NaBa2Ta3O9 [P-3m1], S_O (4-fold site), 1 out of 18
functional: DFT (r2SCAN)
mean density of states in a window of roughly ±0.4 eV centred on EF: 0.211 states/eV per atom

VCo5(010) surface [Cmmm], slab thickness = 10.5 Å
functional: DFT (r2SCAN)
remark: doubtful
mean density of states in a window of roughly ±0.2 eV centred on EF: 0.920 states/eV per atom
degree of spin polarisation around EF: -31.62 %
maximum site-projected spin moment: 1.712 Bohr magnetons

Hg2Zn3Te5 [I-4m2], (100) surface, 4.4 Å film
functional: DFT-PBEsol
VBM depth below vacuum: 4.99 eV

Mg2Pt6B [Fm-3m], Cd substituting for Mg, 1 in 8
functional: r2SCAN+SOC
mean density of states in a window of roughly ±0.4 eV centred on EF: 0.470 states/eV per atom

Cs2AuBi [Cmcm], Va_Cs^×, 32 atoms per supercell
functional: DFT-PBEsol
remark: doubtful
net μ_spin per cell: 0.203 Bohr magnetons
maximum site-projected spin moment: 0.028 Bohr magnetons

MgSnO2(010) surface [Ama2], slab thickness = 9.3 Å
functional: DFT (r2SCAN)
calculated energy band gap: 2.02 eV

TiCoGe, (10-10) thin film, approximately 10 Å thick, indexed in the ordered unit cell, with Pd on the outermost Co sites
functional: hybrid DFT (HSE06)
calculated energy band gap: 0.00 eV

Ag6SnSb [P4/mmm], Mg_Sn, 1 out of 4
functional: hybrid DFT (HSE06)
remark: doubtful
ΔE_sub: -0.41 eV

Sc3InGaN5(010) surface [Imm2], slab thickness = 6.8 Å
functional: MS0
VBM depth below vacuum: 4.04 eV

TaWSe3Te [Imm2], Te_Se^× (site 2 of 3), 24 atoms per supercell
functional: r2SCAN+SOC
mean density of states in a window of roughly ±0.4 eV centred on EF: 0.392 states/eV per atom

Ca2Cu4SiGe(10-10) surface [P-3m1], slab thickness = 10.6 Å
functional: PBEsol+D3
WF: 3.53 eV

Pb2Sn2S3Te [P-1], (100) surface, 20.7 Å film
functional: r2SCAN+rVV10
remark: doubtful: the cells may differ in a second way, such as a distortion that only some of them made, so their differences needn't come from the stated change
VBM depth below vacuum: 4.56 eV